Relaxed structures from a DFT study of Ag on Zn's site in ZnS (F-43m)

They can include metastable forms and reference structures, such as a clean host or a free molecule. Learned potentials proposed many of the starting structures, and made any amorphous part.

A periodic cell (AgS128Zn127, charge +1, net moment 2 μB), relaxed in r2SCAN:
256
Lattice="-10.7804 10.7804 10.7804 10.7804 -10.7804 10.7804 10.7804 10.7804 -10.7804" pbc="T T T"
Zn 10.778 8.089 -8.089
S 9.426 6.739 -6.739
S 9.429 12.123 -6.75
Zn 5.389 5.39 -5.389
Zn 10.784 5.393 -5.392
Zn 8.079 8.087 -5.388
Zn 8.082 13.473 -5.393
S 4.044 4.039 -4.039
S 9.435 4.048 -4.047
S 14.812 4.049 -4.048
S 6.735 6.737 -4.042
S 12.125 6.745 -4.049
S 4.032 9.43 -4.033
S 9.431 9.435 -4.049
S 6.735 12.128 -4.044
S 4.044 14.823 -4.042
Zn 5.41 2.702 -2.702
Zn 10.781 2.698 -2.697
Zn 16.152 2.7 -2.699
Zn 2.697 5.387 -2.692
Zn 8.092 5.396 -2.697
Zn 13.469 5.396 -2.697
Zn 5.389 8.087 -2.693
Zn 10.779 8.091 -2.697
Zn 2.689 10.782 -2.687
Zn 8.083 10.78 -2.697
Zn 5.39 13.474 -2.693
Zn 2.7 16.169 -2.693
S 4.066 1.351 -1.351
S 20.103 1.406 -1.406
S 17.486 4.062 -1.353
S 9.434 12.124 -1.35
S 9.436 1.349 -1.349
S 14.811 1.35 -1.349
S 1.351 4.031 -1.342
S 6.749 4.047 -1.348
S 12.124 4.048 -1.349
S 4.044 6.736 -1.347
S 9.435 6.744 -1.349
S 14.812 6.746 -1.35
S 1.345 9.43 -1.343
S 6.737 9.434 -1.348
S 4.042 12.129 -1.346
S 1.348 14.83 -1.344
Ag -0.001 0 -0.001
Zn 5.41 0 0.001
Zn 10.78 0 0.001
Zn 16.15 0 0.001
Zn 2.744 2.719 -0.004
Zn 8.094 2.699 0.001
Zn 13.466 2.699 0
Zn 18.816 2.718 0.005
Zn -0.001 5.384 0.001
Zn 5.411 5.406 -0.006
Zn 10.78 5.396 0.001
Zn 16.149 5.405 0.006
Zn 2.696 8.083 0.001
Zn 8.09 8.093 -0.002
Zn -0.001 10.78 0.001
Zn 5.39 10.78 0.001
Zn 2.696 13.477 0
Zn 8.09 13.468 0.003
Zn -0.001 16.176 0.001
S 14.811 4.047 1.35
S 1.348 6.731 1.346
S 4.042 9.431 1.347
S 1.345 12.131 1.344
S 6.737 12.127 1.35
S 4.044 14.825 1.348
S 1.35 17.53 1.343
S 4.065 -1.351 1.352
S 20.103 -1.407 1.406
S 9.436 -1.349 1.35
S 14.811 -1.35 1.351
S 6.748 1.35 1.351
S 12.124 1.349 1.35
S 1.456 1.407 1.406
S 17.494 1.351 1.352
S 9.436 4.048 1.351
S 4.074 4.063 1.354
S 6.748 6.746 1.351
S 12.125 6.744 1.35
S 9.434 9.437 1.351
Zn 5.41 -2.702 2.703
Zn 10.781 -2.698 2.699
Zn 16.151 -2.7 2.7
Zn 2.743 -0.004 2.719
Zn 8.094 0 2.7
Zn 13.466 -0.001 2.7
Zn 18.816 0.004 2.719
Zn 0.001 2.691 2.692
Zn 5.408 2.7 2.7
Zn 10.778 2.698 2.699
Zn 16.15 2.702 2.703
Zn 2.7 5.392 2.694
Zn 8.091 5.396 2.698
Zn 13.467 5.396 2.699
Zn 0 8.082 2.69
Zn 5.39 8.086 2.694
Zn 10.78 8.091 2.699
Zn -2.69 10.782 2.688
Zn 2.689 10.778 2.688
Zn 8.083 10.781 2.698
Zn -0.001 13.478 2.69
Zn 5.389 13.474 2.695
Zn 2.697 16.174 2.693
S 4.044 -4.04 4.04
S 9.435 -4.048 4.048
S 14.812 -4.049 4.05
S 12.124 -1.35 4.049
S 1.351 -1.342 4.031
S 6.749 -1.349 4.048
S 9.436 1.35 4.049
S 14.811 1.349 4.048
S 1.353 4.041 4.042
S 6.748 4.049 4.05
S 12.125 4.048 4.048
S 17.515 4.039 4.04
S -1.346 6.731 4.036
S 4.044 6.738 4.044
S 9.434 6.745 4.05
S -4.033 9.43 4.035
S 1.344 9.431 4.038
S 6.735 9.433 4.046
S -1.346 12.13 4.038
S 4.031 12.131 4.035
S -4.045 14.823 4.044
S 1.345 14.829 4.036
S 6.735 14.823 4.043
S 17.486 -1.354 4.063
S 4.073 1.353 4.063
S 9.431 12.125 4.05
Zn 5.389 -5.39 5.39
Zn 10.784 -5.393 5.394
Zn 2.697 -2.692 5.387
Zn 8.092 -2.698 5.397
Zn 13.469 -2.697 5.397
Zn -0.001 0 5.385
Zn 5.411 -0.006 5.406
Zn 10.78 0 5.397
Zn 16.149 0.006 5.406
Zn 2.7 2.693 5.393
Zn 8.091 2.697 5.397
Zn 13.467 2.698 5.397
Zn -5.39 5.39 5.39
Zn -0.005 5.388 5.388
Zn 5.39 5.391 5.391
Zn 10.776 5.393 5.394
Zn -2.69 8.083 5.385
Zn 2.687 8.082 5.385
Zn 8.082 8.088 5.394
Zn -5.37 10.786 5.375
Zn -0.001 10.78 5.385
Zn 5.368 10.774 5.375
Zn -2.688 13.478 5.385
Zn 2.688 13.477 5.385
Zn 8.079 13.474 5.389
S 9.426 -6.74 6.74
S 6.735 -4.043 6.738
S 12.125 -4.049 6.746
S 4.044 -1.347 6.736
S 9.435 -1.35 6.744
S 1.348 1.345 6.732
S 12.125 1.349 6.744
S 6.747 1.35 6.747
S -1.346 4.035 6.732
S 4.044 4.043 6.739
S 9.434 4.049 6.746
S -4.033 6.731 6.732
S 1.344 6.733 6.733
S 6.735 6.741 6.742
S 12.133 6.739 6.74
S -6.707 9.427 6.719
S -1.345 9.43 6.733
S 4.03 9.431 6.734
S -4.032 12.129 6.734
S 1.343 12.13 6.733
S 6.706 12.134 6.719
S 9.429 9.438 6.751
Zn 10.779 -8.089 8.09
Zn 8.079 -5.389 8.088
Zn 5.389 -2.694 8.088
Zn 10.779 -2.698 8.092
Zn 2.696 0 8.084
Zn 8.09 -0.002 8.094
Zn 0 2.689 8.083
Zn 5.39 2.693 8.087
Zn 10.78 2.698 8.092
Zn -2.69 5.384 8.084
Zn 2.687 5.384 8.083
Zn 8.082 5.394 8.089
Zn -5.372 8.081 8.081
Zn -0.002 8.082 8.083
Zn 5.369 8.078 8.079
Zn 10.781 8.089 8.09
Zn -8.037 10.785 8.063
Zn -2.687 10.78 8.082
Zn 2.685 10.781 8.082
Zn 8.036 10.776 8.063
S 9.431 -4.049 9.436
S 1.345 -1.344 9.43
S 6.737 -1.349 9.435
S 4.042 1.346 9.432
S 9.434 1.351 9.437
S -4.033 4.034 9.431
S 1.344 4.037 9.432
S 6.735 4.045 9.434
S -6.707 6.718 9.428
S -1.345 6.733 9.431
S 4.03 6.733 9.432
S 9.428 6.75 9.439
S -9.324 9.374 9.374
S -4.032 9.431 9.431
S 1.343 9.431 9.432
S 6.713 9.429 9.43
Zn 2.689 -2.687 10.783
Zn 8.083 -2.697 10.781
Zn -0.001 0 10.781
Zn 5.389 0 10.781
Zn 2.689 2.687 10.779
Zn 8.083 2.697 10.781
Zn -5.37 5.375 10.787
Zn -0.001 5.384 10.781
Zn 5.368 5.375 10.775
Zn -8.037 8.062 10.786
Zn -2.687 8.081 10.781
Zn 2.685 8.081 10.782
Zn 8.035 8.061 10.777
S 9.429 -6.75 12.123
S 6.735 -4.045 12.128
S 9.434 -1.351 12.125
S 4.042 -1.347 12.13
S 1.345 1.344 12.132
S 6.737 1.349 12.128
S -1.346 4.037 12.131
S 4.031 4.034 12.131
S 9.431 4.049 12.126
S -4.032 6.733 12.13
S 1.343 6.733 12.131
S 6.705 6.718 12.135
Zn 8.082 -5.394 13.473
Zn 5.39 -2.693 13.475
Zn 2.696 0 13.478
Zn -0.001 2.689 13.479
Zn 5.389 2.694 13.474
Zn -2.688 5.384 13.479
Zn 2.688 5.384 13.478
Zn 8.079 5.388 13.475
S 4.044 -4.043 14.824
S 1.348 -1.345 14.831
S 4.044 1.347 14.826
S 1.345 4.035 14.83
Zn 2.7 -2.693 16.17
Zn -0.001 0 16.177
Zn 2.697 2.692 16.175
S 1.35 1.342 17.531

A periodic cell (AgS128Zn127, net moment 1 μB), relaxed in r2SCAN:
256
Lattice="-10.7804 10.7804 10.7804 10.7804 -10.7804 10.7804 10.7804 10.7804 -10.7804" pbc="T T T"
Zn 5.388 5.388 -5.388
Zn 8.084 8.084 -5.4
S 12.126 6.744 -4.055
S 9.435 9.435 -4.06
S 6.744 12.126 -4.055
S 4.043 4.044 -4.037
S 9.434 4.041 -4.043
S 14.814 4.048 -4.046
S 6.739 6.739 -4.046
S 4.041 9.435 -4.043
S 4.048 14.815 -4.046
Zn 5.4 2.7 -2.694
Zn 10.781 2.696 -2.693
Zn 16.16 2.704 -2.695
Zn 2.7 5.401 -2.695
Zn 8.091 5.396 -2.699
Zn 13.468 5.399 -2.7
Zn 5.396 8.092 -2.699
Zn 10.779 8.091 -2.707
Zn 2.696 10.781 -2.693
Zn 8.09 10.78 -2.706
Zn 5.398 13.469 -2.7
Zn 2.703 16.16 -2.694
S 9.437 6.745 -1.352
S 6.745 9.438 -1.352
S 9.434 1.349 -1.345
S 4.057 1.356 -1.345
S 14.817 1.351 -1.346
S 12.125 4.05 -1.349
S 1.356 4.058 -1.345
S 6.747 4.051 -1.349
S 4.051 6.748 -1.349
S 1.349 9.434 -1.345
S 4.049 12.126 -1.349
S 1.351 14.818 -1.346
Ag -0.001 0 0
Zn 5.396 0 0.001
Zn 10.78 0 0.001
Zn 16.164 0 0.001
Zn 8.088 2.701 0.001
Zn 13.471 2.701 0
Zn 2.75 2.751 -0.003
Zn -0.001 5.396 0.001
Zn 5.419 5.42 -0.005
Zn 10.78 5.398 0.001
Zn 2.701 8.089 0.001
Zn 8.098 8.098 -0.002
Zn -0.001 10.78 0.001
Zn 5.397 10.78 0.001
Zn 2.701 13.472 0
Zn 0 16.165 0.001
S 12.126 1.349 1.347
S 6.743 1.351 1.347
S 17.503 1.356 1.347
S 1.351 6.743 1.347
S 1.349 12.127 1.347
S 1.356 17.503 1.347
S 1.452 1.452 1.378
S 9.434 4.049 1.35
S 4.086 4.087 1.354
S 14.812 4.052 1.351
S 12.123 6.745 1.353
S 6.757 6.757 1.353
S 4.049 9.435 1.35
S 9.438 9.438 1.355
S 6.745 12.123 1.353
S 4.051 14.813 1.351
Zn 10.781 -2.696 2.694
Zn 2.711 0.01 2.677
Zn 8.087 0.001 2.693
Zn 13.472 -0.001 2.693
Zn 18.849 -0.01 2.677
Zn 0.009 2.711 2.677
Zn 5.4 2.703 2.696
Zn 10.779 2.696 2.694
Zn 16.16 2.7 2.696
Zn 2.703 5.401 2.696
Zn 8.092 5.399 2.702
Zn 13.468 5.396 2.701
Zn 0 8.088 2.693
Zn 5.398 8.092 2.702
Zn 10.78 8.091 2.708
Zn 2.696 10.779 2.694
Zn 8.091 10.781 2.708
Zn -0.001 13.473 2.693
Zn 5.396 13.469 2.701
Zn 2.7 16.16 2.696
Zn -0.011 18.85 2.677
S 9.434 -4.041 4.044
S 14.814 -4.048 4.047
S 17.503 -1.352 4.044
S 1.344 -1.345 4.009
S 6.743 -1.348 4.041
S 12.126 -1.347 4.042
S -1.345 1.345 4.009
S 9.434 1.347 4.042
S 14.817 1.348 4.042
S 4.057 1.352 4.044
S 6.746 4.048 4.047
S 12.125 4.041 4.044
S 1.352 4.057 4.044
S -1.348 6.743 4.041
S 4.048 6.746 4.047
S -4.042 9.435 4.044
S 1.347 9.434 4.042
S -1.348 12.127 4.042
S 4.041 12.126 4.044
S -4.049 14.815 4.047
S 1.347 14.818 4.042
S -1.353 17.503 4.044
S 9.434 6.744 4.056
S 6.744 9.435 4.056
Zn 5.388 -5.388 5.39
Zn 10.781 -5.385 5.393
Zn 2.687 -2.688 5.369
Zn 8.087 -2.693 5.391
Zn 13.473 -2.693 5.391
Zn -0.001 0 5.363
Zn 5.395 -0.002 5.389
Zn 10.78 0 5.391
Zn 16.165 0.001 5.389
Zn -2.688 2.688 5.369
Zn 2.696 2.696 5.38
Zn 8.086 2.693 5.391
Zn 13.473 2.693 5.391
Zn -5.389 5.388 5.39
Zn -0.002 5.395 5.389
Zn 5.392 5.392 5.392
Zn 10.778 5.385 5.393
Zn -2.694 8.088 5.391
Zn 2.692 8.087 5.391
Zn 8.092 8.093 5.413
Zn -5.385 10.782 5.393
Zn -0.001 10.78 5.391
Zn 5.384 10.779 5.393
Zn -2.693 13.474 5.391
Zn 2.693 13.473 5.391
Zn 0.001 16.165 5.389
S 9.427 -6.723 6.738
S 6.731 -4.034 6.734
S 12.128 -4.037 6.74
S 4.036 -1.346 6.725
S 9.433 -1.346 6.74
S 1.344 1.345 6.721
S 6.739 1.346 6.738
S 12.127 1.346 6.74
S -1.346 4.036 6.725
S 4.041 4.041 6.734
S 9.432 4.037 6.74
S -4.035 6.732 6.734
S 1.345 6.739 6.738
S 6.736 6.736 6.744
S 12.132 6.723 6.738
S -6.723 9.428 6.738
S -1.347 9.433 6.74
S 4.037 9.433 6.74
S -4.038 12.128 6.74
S 1.346 12.128 6.74
S 6.722 12.133 6.738
S 9.435 9.436 6.773
Zn 10.77 -8.069 8.105
Zn 8.076 -5.38 8.086
Zn 5.381 -2.688 8.08
Zn 10.779 -2.692 8.089
Zn 2.689 0.001 8.074
Zn 8.084 -0.001 8.088
Zn 0 2.689 8.074
Zn 5.384 2.688 8.081
Zn 10.781 2.692 8.089
Zn -2.689 5.381 8.08
Zn 2.688 5.384 8.081
Zn 8.079 5.38 8.086
Zn -5.38 8.077 8.086
Zn -0.001 8.084 8.088
Zn 5.379 8.08 8.086
Zn 10.79 8.069 8.105
Zn -8.07 10.771 8.105
Zn -2.693 10.78 8.089
Zn 2.692 10.781 8.089
Zn 8.069 10.79 8.105
S 9.328 -9.328 9.404
S 6.693 -6.694 9.428
S 4.023 -4.023 9.429
S 9.429 -4.037 9.434
S 1.341 -1.342 9.426
S 6.73 -1.346 9.432
S -1.342 1.342 9.426
S 4.035 1.343 9.428
S 9.43 1.346 9.435
S -4.024 4.023 9.429
S 1.342 4.035 9.428
S 6.728 4.032 9.431
S -6.694 6.694 9.428
S -1.346 6.731 9.432
S 4.032 6.729 9.431
S 9.424 6.723 9.435
S -9.328 9.328 9.404
S -4.038 9.429 9.434
S 1.346 9.431 9.435
S 6.722 9.424 9.435
Zn 8.029 -8.029 10.785
Zn 5.36 -5.361 10.787
Zn 2.682 -2.682 10.784
Zn 8.079 -2.692 10.78
Zn -0.001 0 10.781
Zn 5.382 0 10.781
Zn -2.683 2.682 10.784
Zn 2.682 2.682 10.779
Zn 8.079 2.692 10.782
Zn -5.361 5.361 10.787
Zn -0.001 5.382 10.781
Zn 5.36 5.361 10.776
Zn -8.03 8.029 10.785
Zn 8.029 8.03 10.778
Zn -2.692 8.079 10.78
Zn 2.691 8.079 10.782
S 9.424 -6.723 12.127
S 6.728 -4.032 12.131
S 4.034 -1.343 12.134
S 9.43 -1.346 12.127
S 1.341 1.342 12.136
S 6.73 1.345 12.13
S -1.343 4.035 12.134
S 4.023 4.023 12.134
S 9.429 4.037 12.128
S -4.033 6.729 12.131
S 1.345 6.731 12.131
S 6.693 6.694 12.134
S -6.723 9.424 12.127
S -1.347 9.431 12.127
S 4.037 9.429 12.128
S 9.328 9.328 12.158
Zn 8.08 -5.38 13.476
Zn 5.384 -2.688 13.481
Zn 2.689 -0.001 13.488
Zn 8.084 0.001 13.475
Zn -0.001 2.689 13.488
Zn 5.381 2.688 13.482
Zn -2.689 5.384 13.481
Zn 2.688 5.381 13.482
Zn 8.076 5.38 13.476
Zn -5.38 8.08 13.476
Zn 5.379 8.077 13.476
S 6.736 -6.736 14.818
S 4.041 -4.041 14.828
S 1.344 -1.345 14.842
S -1.346 1.345 14.842
S 4.036 1.346 14.837
S -4.042 4.041 14.828
S 1.345 4.036 14.837
S -6.737 6.736 14.818
Zn 2.696 -2.696 16.182
Zn -0.001 0 16.2
Zn -2.697 2.696 16.182
Zn 2.687 2.688 16.193
S 1.344 1.345 17.553

A periodic cell (AgS128Zn127, charge -1), relaxed in r2SCAN:
256
Lattice="-10.7804 10.7804 10.7804 10.7804 -10.7804 10.7804 10.7804 10.7804 -10.7804" pbc="T T T"
S 9.341 9.342 -9.341
Zn 10.757 8.078 -8.077
Zn 8.077 10.758 -8.077
S 9.428 6.709 -6.709
S 6.709 9.429 -6.709
Zn 5.387 5.388 -5.387
Zn 10.78 5.378 -5.377
Zn 8.081 8.081 -5.394
Zn 5.377 10.781 -5.377
S 4.041 4.042 -4.042
S 9.433 4.032 -4.031
S 14.817 4.046 -4.045
S 6.734 6.735 -4.037
S 12.129 6.737 -4.041
S 4.031 9.434 -4.031
S 9.432 9.433 -4.048
S 6.736 12.129 -4.041
S 4.045 14.818 -4.045
Zn 5.382 2.69 -2.689
Zn 10.782 2.688 -2.688
Zn 16.174 2.699 -2.699
Zn 2.689 5.383 -2.689
Zn 8.084 5.389 -2.694
Zn 13.474 5.392 -2.695
Zn 5.388 8.085 -2.694
Zn 10.778 8.087 -2.702
Zn 2.687 10.782 -2.688
Zn 8.087 10.779 -2.702
Zn 5.391 13.475 -2.695
Zn 2.698 16.175 -2.699
S 4.038 1.351 -1.35
S 1.35 4.039 -1.35
S 9.429 1.345 -1.344
S 14.828 1.347 -1.347
S 6.738 4.044 -1.349
S 12.129 4.041 -1.345
S 4.043 6.739 -1.349
S 9.434 6.739 -1.349
S 1.344 9.43 -1.344
S 6.738 9.435 -1.349
S 4.041 12.13 -1.345
S 1.347 14.829 -1.347
Ag -0.001 0.001 0.001
Zn 5.37 0 0
Zn 10.78 0 0
Zn 16.189 0 0
Zn 2.702 2.703 0.023
Zn 8.077 2.693 0.002
Zn 13.482 2.693 -0.001
Zn -0.001 5.371 0
Zn 5.402 5.403 0
Zn 10.78 5.39 0
Zn 2.692 8.078 0.002
Zn 8.092 8.092 -0.002
Zn -0.001 10.781 0
Zn 5.389 10.781 0
Zn 2.692 13.483 -0.001
Zn -0.001 16.19 0
S 9.429 -1.344 1.345
S 14.828 -1.347 1.348
S 6.732 1.347 1.348
S 12.13 1.345 1.345
S 9.431 4.041 1.346
S 14.821 4.044 1.349
S 1.347 6.732 1.348
S 6.748 6.749 1.347
S 12.125 6.739 1.35
S -1.345 9.43 1.345
S 4.041 9.431 1.346
S 1.344 12.131 1.345
S 6.738 12.126 1.35
S -1.348 14.829 1.348
S 4.043 14.822 1.349
S 4.038 -1.35 1.351
S 1.438 1.439 1.44
S 17.521 1.351 1.351
S -1.351 4.039 1.351
S 4.07 4.071 1.352
S 9.435 9.436 1.351
S 1.35 17.522 1.351
Zn 5.382 -2.69 2.69
Zn 10.782 -2.688 2.689
Zn 16.174 -2.699 2.7
Zn 2.702 0.023 2.703
Zn 8.077 0.001 2.694
Zn 13.482 -0.001 2.694
Zn 0.022 2.703 2.703
Zn 5.386 2.699 2.7
Zn 10.778 2.688 2.689
Zn 16.177 2.69 2.69
Zn -2.69 5.383 2.69
Zn 2.698 5.386 2.7
Zn 8.085 5.392 2.696
Zn 13.475 5.389 2.695
Zn 0 8.078 2.694
Zn 5.391 8.086 2.696
Zn 10.781 8.087 2.703
Zn -2.689 10.782 2.689
Zn 2.687 10.779 2.689
Zn 8.087 10.782 2.703
Zn -0.002 13.483 2.694
Zn 5.388 13.476 2.695
Zn -2.7 16.175 2.7
Zn 2.689 16.178 2.69
S 4.041 -4.042 4.043
S 9.433 -4.032 4.032
S 14.817 -4.046 4.046
S 1.35 -1.35 4.039
S 6.738 -1.349 4.044
S 12.129 -1.345 4.042
S 9.431 1.345 4.042
S 14.821 1.349 4.044
S -1.351 1.351 4.039
S -4.043 4.042 4.043
S 6.742 4.046 4.046
S 12.126 4.032 4.032
S -1.35 6.739 4.044
S 4.045 6.743 4.046
S 9.431 6.737 4.042
S -4.033 9.434 4.032
S 1.345 9.431 4.042
S 6.736 9.432 4.042
S -1.346 12.13 4.042
S 4.031 12.127 4.032
S -4.047 14.818 4.046
S 1.348 14.822 4.044
S 4.07 1.352 4.072
S 1.351 4.071 4.072
Zn 5.387 -5.388 5.388
Zn 10.78 -5.378 5.378
Zn 2.689 -2.69 5.383
Zn 8.084 -2.694 5.389
Zn 13.474 -2.695 5.392
Zn -0.001 0 5.371
Zn 5.402 0 5.403
Zn 10.78 0 5.391
Zn -2.69 2.69 5.383
Zn 2.698 2.699 5.387
Zn 8.085 2.695 5.392
Zn 13.475 2.695 5.389
Zn -5.388 5.388 5.388
Zn -0.001 5.403 5.403
Zn 5.392 5.393 5.393
Zn 10.779 5.378 5.378
Zn -2.695 8.085 5.389
Zn 2.695 8.086 5.392
Zn 8.09 8.091 5.398
Zn -5.379 10.781 5.378
Zn -0.001 10.781 5.391
Zn 5.377 10.78 5.378
Zn -2.696 13.475 5.392
Zn 2.694 13.476 5.389
S 9.428 -6.709 6.71
S 6.734 -4.037 6.735
S 12.129 -4.041 6.737
S 4.043 -1.349 6.739
S 9.434 -1.349 6.74
S 1.347 1.347 6.733
S 6.748 1.347 6.749
S 12.125 1.349 6.74
S -1.35 4.044 6.739
S 4.045 4.046 6.744
S 9.431 4.042 6.737
S -4.038 6.735 6.735
S 1.346 6.749 6.749
S 6.738 6.738 6.739
S 12.131 6.709 6.71
S -6.71 9.429 6.71
S -1.35 9.435 6.74
S 4.041 9.432 6.737
S 9.429 9.43 6.742
S -4.042 12.13 6.737
S 1.348 12.126 6.74
S 6.709 12.132 6.71
Zn 10.757 -8.077 8.078
Zn 8.081 -5.394 8.082
Zn 5.388 -2.694 8.086
Zn 10.778 -2.702 8.088
Zn 2.692 0.001 8.079
Zn 8.092 -0.002 8.093
Zn 0 2.693 8.079
Zn 5.391 2.695 8.086
Zn 10.781 2.702 8.088
Zn -2.695 5.389 8.086
Zn 2.695 5.392 8.086
Zn 8.09 5.398 8.091
Zn -5.395 8.081 8.082
Zn -0.003 8.092 8.093
Zn 5.397 8.091 8.091
Zn 10.802 8.078 8.078
Zn -8.078 10.758 8.078
Zn -2.703 10.779 8.088
Zn 2.702 10.782 8.088
Zn 8.077 10.803 8.078
S 9.341 -9.341 9.342
S -9.342 9.342 9.342
S 6.709 -6.709 9.429
S 4.031 -4.032 9.434
S 9.432 -4.048 9.434
S 1.344 -1.344 9.43
S 6.738 -1.349 9.436
S -1.345 1.345 9.43
S 4.041 1.345 9.432
S 9.435 1.351 9.436
S -4.032 4.032 9.434
S 1.345 4.041 9.432
S 6.736 4.042 9.432
S -6.71 6.709 9.429
S -1.35 6.739 9.436
S 4.041 6.737 9.432
S 9.429 6.742 9.43
S -4.049 9.433 9.434
S 1.35 9.436 9.436
S 6.741 9.43 9.43
Zn 8.077 -8.077 10.758
Zn 5.377 -5.378 10.781
Zn 2.687 -2.688 10.783
Zn 8.087 -2.702 10.78
Zn -0.001 0 10.781
Zn 5.389 0 10.781
Zn -2.689 2.688 10.783
Zn 2.687 2.688 10.779
Zn 8.087 2.702 10.782
Zn -5.379 5.378 10.781
Zn -0.001 5.39 10.781
Zn 5.377 5.378 10.781
Zn -8.078 8.078 10.758
Zn -2.703 8.087 10.78
Zn 2.702 8.087 10.782
Zn 8.077 8.078 10.803
S 6.736 -4.041 12.13
S 4.041 -1.345 12.13
S 1.344 1.345 12.131
S 6.738 1.349 12.126
S -1.346 4.041 12.13
S 4.031 4.032 12.128
S -4.042 6.737 12.13
S 1.348 6.739 12.126
S 6.709 6.709 12.132
Zn 5.391 -2.695 13.475
Zn 2.692 -0.001 13.483
Zn -0.002 2.693 13.483
Zn 5.388 2.695 13.476
Zn -2.696 5.392 13.475
Zn 2.694 5.389 13.476
S 4.045 -4.046 14.818
S 1.347 -1.347 14.829
S -1.348 1.347 14.829
S 4.043 1.349 14.822
S -4.047 4.046 14.818
S 1.348 4.044 14.822
Zn 2.698 -2.699 16.175
Zn -0.001 0 16.191
Zn -2.7 2.699 16.175
Zn 2.689 2.69 16.178
S 1.35 1.351 17.522
